First-principles data

At the GAM level, Zr substituting for V in VCoSi (P63mc) (1 in 12) (remark: doubtful: it includes the strain energy of another functional's geometry) shows a substitutional energy of 0.51 eV.
At the PET-OMat-S (machine-learned potential) level, a silicon-for-gallium substitution (3-fold site) in SrGa6 (P4/mmm) (1 in 24) shows a substitutional energy of 0.53 eV.
At the PET-MAD-S 1.6 (machine-learned potential) level, a zirconium-for-yttrium substitution (next to 3 P and 3 Te) in Y8P3Te4Se (R-3m) (1 in 16) shows a substitutional energy of 1.02 eV.
At the PBEsol level, a palladium-for-gold substitution in NbAu2 (P6/mmm) (1 in 18) shows a substitutional energy of -0.61 eV.
According to r2SCAN+rVV10, a lead-for-tin substitution in Na2CoSnO4 (P2/m) (1 in 4) has a substitutional energy of 2.68 eV.
At the PBEsol level, an aluminum-for-indium substitution (site 2 of 2) in ordered In0.75Ga0.25As (Pmm2) (1 in 12) shows a substitutional energy of -0.43 eV.
According to PET-OMat-S (machine-learned potential), an indium-for-aluminum substitution in Ti2MoAlC2 (P63mc) (1 in 8) has a substitutional energy of 0.59 eV.
According to PBEsol+D3, a lithium-for-germanium substitution (site 1 of 2) in GeS2 (Fdd2) (1 in 12) (remark: doubtful: it includes the strain energy of another functional's geometry) has a substitutional energy of 1.83 eV.
According to HSE06, a silicon-for-gallium substitution in In3GaNAs3 (P1) (1 in 4) has a substitutional energy of 0.41 eV.
At the PBEsol level, a potassium-for-rubidium substitution in RbAuTe (P63/mmc) (1 in 8) shows a substitutional energy of 0.04 eV.
According to PBEsol, Pb substituting for Mg in MgYAu2 (P63/mmc) (1 in 8) has a substitutional energy of 0.73 eV.
At the HSE06 level, a copper-for-mercury substitution in Ag2HgSiS4 (Pmn21) (1 in 4) (remark: doubtful: it includes the strain energy of another functional's geometry) shows a substitutional energy of 0.77 eV.
According to r²SCAN, Cu substituting for Pd in Zr3PtPd2Al3 (P31m) (1 in 6) has a substitutional energy of 0.91 eV.
According to AM05, a tin-for-silicon substitution (site 2 of 2) in ordered Ge0.8Si0.2 (Cm) (1 in 6) has a substitutional energy of 0.18 eV.
At the PBEsol level, V substituting for Ti (5-fold site) in Ti3SiO8 (Cm) (1 in 9) shows a substitutional energy of 2.16 eV.
At the SevenNet-0 (machine-learned potential) level, a phosphorus-for-nitrogen substitution in Ga7N3As4 (R3) (1 in 6) shows a substitutional energy of -0.75 eV.
According to rVV10, Si substituting for Ga in Pt3GaO8 (R-3m) (1 in 4) has a substitutional energy of -2.81 eV.
According to SevenNet-l3i5 (machine-learned potential), a lithium-for-zinc substitution in ordered Mg2.5Zn0.5Ag (Pbam) (1 in 4) has a substitutional energy of 0.05 eV.
At the r²SCAN level, a tantalum-for-titanium substitution (next to 1 Pd and 13 Ti) in Ti4Pd (I4/mmm) (1 in 20) shows a substitutional energy of -0.07 eV.
According to HSE06, a zirconium-for-lanthanum substitution in La2Au4ZnGa3 (C222) (1 in 6) (remark: doubtful: it includes the strain energy of another functional's geometry) has a substitutional energy of 2.14 eV.
At the PBEsol level, a lead-for-platinum substitution (next to 3 Al and 5 Ru) in Ru3Pt4NiAl4 (Cm) (1 in 12) shows a substitutional energy of 1.83 eV.
At the LDA level, B substituting for C in SnSi3CGe3 (Pmm2) (1 in 4) (remark: doubtful: it includes the strain energy of another functional's geometry) shows a substitutional energy of -1.13 eV.
At the SCAN+rVV10 level, Al substituting for Ga in Ga2Te5 (I4/m) (1 in 16) (remark: doubtful: it includes the strain energy of another functional's geometry) shows a substitutional energy of -0.42 eV.
At the r²SCAN level, a cadmium-for-mercury substitution in Ag2HgGeSe2Te2 (C2) (1 in 4) shows a substitutional energy of -0.80 eV.
At the PET-OMat-S (machine-learned potential) level, a strontium-for-lutetium substitution in Lu3TlC (Pm-3m) (1 in 24) shows a substitutional energy of 1.75 eV.
At the PBEsol level, a tin-for-germanium substitution in chalcopyrite ZnGeAs2 (1 in 8) shows a substitutional energy of 0.02 eV.
At the SevenNet-l3i5 (machine-learned potential) level, a sodium-for-germanium substitution (6-fold site) in gamma-Ge3N4 (Fd-3m) (1 in 12) shows a substitutional energy of 4.75 eV.
According to PBEsol, a rhenium-for-aluminum substitution (site 3 of 3) in WAl5 (P6322) (1 in 30) has a substitutional energy of 0.74 eV.
According to HSE06, a manganese-for-titanium substitution in Ti2In5 (P4/mbm) (1 in 8) (remark: doubtful: the cells may be in different spin or electronic states, so their differences needn't come from the stated change) has a substitutional energy of -0.29 eV.
At the SevenNet-0 (machine-learned potential) level, a tin-for-gallium substitution in Ga2AlAs3 (I-4m2) (under -1.2% of biaxial strain in the (001) plane, 1 in 10) shows a substitutional energy of 0.82 eV.
According to rev-vdW-DF2, Mg substituting for Hf in rock-salt HfN (Fm-3m) (1 in 27) (remark: doubtful: it includes the strain energy of another functional's geometry) has a substitutional energy of 1.02 eV.
At the MACE-MPA-0 (machine-learned potential) level, a zinc-for-cadmium substitution in CsAgCdTe2 (I-4m2) (1 in 5) shows a substitutional energy of 0.10 eV.